Calculated properties

At the rev-vdW-DF2 level, the reaction Ru(Me-amd)2(CO)2* + O* → Ru(CH3NC(CH3)NCH2)(Me-amd)(CO)2* + OH* on Ru(10-15) (Me-amd: N,N'-dimethylacetamidinate) shows a d(C–H) at the transition state for the bond being cleaved of 1.52 Å, a H-O separation at the saddle point for the nascent bond of 1.13 Å, an abs(ν_imag) at the TS, rigid slab of 1099 cm^-1, a net Bader charge on the adsorbate in the activated complex of -1.71 e and a ZPE(TS) − ZPE(reactant state) of -0.14 eV.

According to rev-vdW-DF2, the elementary step CH3NH2* + * → CH2NH2* + H* on Mo(110) has a d(C–H) at the transition state for the bond being cleaved of 1.51 Å, an abs(ν_imag) at the TS, rigid slab of 1039 cm^-1, a net Bader charge on the adsorbate in the activated complex of -0.31 e and a ZPE(TS) − ZPE(reactant state) of -0.18 eV.